orthorhombic Fe1 Ru1 (Cmmm, no. 65), at 16 GPa by r2SCAN → average DOS within approximately ±0.2 eV of the Fermi level 0.806 states/eV per atom, ⟨v<sub>F</sub>⟩ 4.669 10⁵ m/s, spin polarization around the Fermi energy 18.42 %, largest atomic spin magnetic moment 2.918 μB
orthorhombic Ga2 I2 O1 Te1 (Pmm2, no. 25), on the lattice of Cr2OTeI2 by LDA+U → average DOS within approximately ±0.2 eV of the Fermi level 0.347 states/eV per atom
tetragonal Fe2 O6 Sr1 Zr1 (P4/mmm, no. 123), at 4 GPa by PBEsol → average DOS within approximately ±0.2 eV of the Fermi level 0.522 states/eV per atom, spin polarization around the Fermi energy -51.37 %, largest atomic spin magnetic moment 1.779 μB
AlBP2 (P3m1) by rev-vdW-DF2 → average DOS within approximately ±0.2 eV of the Fermi level 0.290 states/eV per atom
YNi5 (P6/mmm) by PBEsol → average DOS within approximately ±0.2 eV of the Fermi level 1.029 states/eV per atom, spin polarization around the Fermi energy -21.68 %, largest atomic spin magnetic moment 0.323 μB
PtSe2 (P-3m1), on the lattice of PtS2 by LDA (VWN) → average DOS within approximately ±0.2 eV of the Fermi level 0.293 states/eV per atom, ⟨v<sub>F</sub>⟩ 5.475 10⁵ m/s
orthorhombic ordered W<sub>0.5</sub>Mo<sub>0.5</sub>N (Pmm2, no. 25) by SCAN → average DOS within approximately ±0.2 eV of the Fermi level 0.496 states/eV per atom, ⟨v<sub>F</sub>⟩ 5.814 10⁵ m/s
tetragonal tungsten monoboride, -3% biaxial strain in the (001) plane by PBE (remark: doubtful: the run may have ended in a false, metastable or unconverged electronic or spin state) → average DOS within approximately ±0.2 eV of the Fermi level 0.272 states/eV per atom
tetragonal silver antimony selenide (AgSbSe<sub>2</sub>) (P4/mmm, no. 123) by PBE → average DOS within approximately ±0.2 eV of the Fermi level 0.285 states/eV per atom, ⟨v<sub>F</sub>⟩ 4.191 10⁵ m/s
Si4GeSn3 (R3m), -0.8% biaxial strain in the (0001) plane by PBEsol → average DOS within approximately ±0.2 eV of the Fermi level 0.191 states/eV per atom, elastic strain energy 1.495 meV/atom, average of the two in-plane principal stresses (tension taken as positive) -1.058 GPa
orthorhombic ordered Ta<sub>0.5</sub>Nb<sub>0.5</sub>W (Pmmm, no. 47) by LDA → average DOS within approximately ±0.2 eV of the Fermi level 0.624 states/eV per atom, ⟨v<sub>F</sub>⟩ 7.048 10⁵ m/s
WIr (P4/mmm) by RPBE → average DOS within approximately ±0.2 eV of the Fermi level 0.438 states/eV per atom, ⟨v<sub>F</sub>⟩ 7.786 10⁵ m/s